Simulation summary

r2SCAN ΔSCF on r2SCAN+rVV10 geometries run on hydroxylated (-111) face of monoclinic-phase HfO2 bearing 2.3 terminal and 2.3 bridging OH groups per square nanometer, surface Hf atom (bonded to 6 O, and to N of the adsorbate; 1.5 Å below the adsorbate-free surface's top heavy atom) beside intact adsorbed SiMe3(NHSiMe3), adsorbed at a surface density of 0.76 × 10¹⁴ per cm² (remark: its lab check passed, but had no case like this; less sure for a transition metal in a compound) finished: EB(Hf 4f7/2) − EB(substrate Hf 4f7/2) = 0.14 eV, initial-state contribution to the substrate-referenced hafnium 4f7/2 binding-energy shift = 0.12 eV, final-state term of ΔEB(Hf 4f7/2) relative to the substrate peak = 0.02 eV